Simulation summary

F-terminated Si(001)-(2×1), reaction H2(g) + F* → H* + HF(g) (exchange with a surface group; the two bonds swap partners) at a surface Si atom, 2.36 nm² surface cell by ωB97M-V//r2SCAN+rVV10 with a CCSD(T) cluster correction (remark: not checked against measurements) → activation barrier (from the adsorbed state) 2.31 eV, transition-state energy (relative to the separated reactants) 2.23 eV, reverse barrier (from the adsorbed products) 1.79 eV, overall barrier (largest rise from any state to a later one, desorption included) 2.31 eV
4H-SiC, interstitial Au atom (Au_{i}), total spin moment of 0 μB in the +1 charge state and 1 μB in the 0 charge state, with a metastable structure in the +1 charge state by hybrid DFT (HSE06) (remark: one charge is never the lowest (negative U)) → transition level above valence band (+1/0) 2.00 eV, transition level below conduction band (+1/0) 1.14 eV
reaction Co(EtCp)* + H* → Co* + EtCpH* on Al/Co-terminated CoAl(110), EtCpH: 1-ethylcyclopentadiene by harmonic transition-state theory on RPBE//rev-vdW-DF2 (remark: the saddle is only one stage's, and another may be higher; DFT didn't follow the whole path) → log10 of the forward rate constant in s⁻¹ (200 °C, per site at unit coverages) -14.7, log10 of the forward rate constant in s⁻¹ (300 °C, per site at unit coverages) -10.2, log10 of the forward rate constant in s⁻¹ (400 °C, per site at unit coverages) -7.0
SiHI* dissociation to SiI* and H* on C54-phase TiSi2(131) with mixed Si/Ti termination (indexed with a < b < c) by rev-vdW-DF2 → Si-H distance in the transition state (breaking bond) 2.06 Å, magnitude of the transition state's imaginary frequency (rigid slab) 648 cm-1, net Bader charge on the adsorbate in the transition state -0.77 e, zero-point correction to the forward barrier -0.06 eV
m-ZrO2 (011) twin boundary by hybrid DFT (HSE06) (remark: not checked against measurements; may depend on the cell's size) → grain boundary energy 0.661 J/m²
HfAl2O5 (amorphous), reaction Hf-O + H2O → Hf-OH + H-O of one molecule with one Hf-O bond, one typical site with d(Hf–O) = 2.23 Å, CN(attacked Hf) = 5 O, CN(leaving O) = 1 Al + 2 Hf, angles at O = 100° and 140° to this bond by PBE0-D3(BJ) on r2SCAN+rVV10 geometries (remark: a learned potential made the glass; the molecule falls apart with no barrier) → computed gap of the cell at Γ (in the product) 6.38 eV
gas-phase dissociation AlMe(OH2)⁻ (in loosely held pieces) → Al(OH2)⁻ (rearranged) + CH3 by ωB97M-V//ωB97X-D3(BJ) (remark: not checked against measurements; more diffuse functions might bind the anion more; the ion is at best metastable; a dipole-bound anion wouldn't show in this basis) → dissociation energy at 0 K 0.16 eV
the gas-phase dissociative ionization e⁻ + SbMe2(NHMe) → SbMe(NHMe)⁺ + CH3 + 2 e⁻ by PBE0-D3(BJ)//ωB97X-D3(BJ) (remark: not checked against measurements) → thermochemical threshold energy at 0 K 8.94 eV
wurtzite GaN with Sc on 50% of the cation sites, with the dopants filling whole columns along c, stress-free, Ga24Sc24N48 cell by r2SCAN+rVV10 (remark: not checked against measurements) → electromechanical coupling kt² 19.7 %
MoO2Cl2 + SiI3 → MoO2Cl + SiClI3 reaction with all species adsorbed on the Si-terminated (112) surface of the tetragonal phase of MoSi2 by rev-vdW-DF2 (remark: this method puts whole depositions too far uphill; the surface itself rearranges; an adsorbate has partly split) → reaction energy (each species adsorbed separately) -0.71 eV
bimolecular surface reaction of Al(CH3)2 and MoF6 adsorbates to Al(CH3)2F and MoF5 adsorbates on the (111) face of molybdenum by harmonic transition-state theory on optB88-vdW//rev-vdW-DF2 (remark: the same calculation in rev-vdW-DF2 missed its lab check on barriers; a lower minimum lies just before the saddle) → log10 of the forward rate constant in s⁻¹ (200 °C, per site at unit coverages) 13.0, log10 of the forward rate constant in s⁻¹ (300 °C, per site at unit coverages) 13.1, log10 of the forward rate constant in s⁻¹ (400 °C, per site at unit coverages) 13.1
amorphous SiO2 with 4.1 OH per nm², reaction [C2H3O2]* + Mo(CO)6 → [C2H3O2]Mo(CO)5* + CO at a full inhibitor layer of acetic acid (bound by AcOH + OH* → C2H3O2* + H2O; 3.4 per nm²), less one molecule per cell,, 1.45 nm² cell by r2SCAN+rVV10 (remark: one patch of a glass that a learned potential made; the slab has a lower form) → Bader charge of the reacting O atom at the transition state -1.25 e, Bader charge of the reacting Mo atom at the transition state 1.47 e, Bader charge of the reacting C atom at the transition state 1.16 e
the reaction Ni(PF3)3* → Ni(PF3)2* + PF3* on Ni-terminated δ-Ni2Si(100) (axes b < a < c) by harmonic transition-state theory on RPBE//rev-vdW-DF2 (remark: a reactant or product has no intact minimum) → log10 of the backward rate constant in s⁻¹ (300 °C, per site at unit coverages) 5.5
bare Ru(0001) surface, (1-ethyl-1,4-cyclohexadiene)(ethylbenzene)ruthenium adsorbed on a full inhibitor layer of acetic acid (bound by AcOH → C2H3O2* + ½ H2; 7.6 per nm²), 1.57 nm² supercell, gas pressure 10 Pa by transition-state theory on optB88-vdW//r2SCAN+rVV10 (remark: not checked against measurements; with estimated vibrations) → log10 of the equilibrium fractional coverage by the intact molecule, ignoring reactions (250 °C) -9.5
InGaZnO4 (P2/m), vacancy–Li complex (V_{In}–Li_{Zn}), cations ordered, In site, first shell of 6 O with mean distance 2.19 Å, m_tot = 2 μB at q = 0 and 1 μB at q = -1 by DFT (r2SCAN) (remark: the same atoms are lower as another defect; such values missed their lab check) → effective phonon energy (charge 0, along the 0/-1 configuration coordinate) 22 meV, relaxation energy (charge -1, from the geometry of charge 0) 0.59 eV, Huang Rhys factor (charge -1, from the geometry of charge 0) 14, effective phonon energy (charge -1, along the 0/-1 configuration coordinate) 31 meV, emission width at 0 K (electron capture at charge 0) 0.42 eV
the gas-phase dissociative ionization e⁻ + SiHMeCl2 → SiHMeCl⁺ + Cl + 2 e⁻ by B2GP-PLYP-D3(BJ)//ωB97X-D3(BJ) (remark: not checked against measurements) → thermochemical threshold energy at 0 K 11.96 eV